HSE06 predicts that Cs2CuInCl6 (Fm-3m) has a total magnetic moment per atom of 0.0 μB/atom.